DFT results

formula	symmetry	functional	volume [Å³/atom]
CdNi4Mn7F24	P2	r²SCAN+U	12.4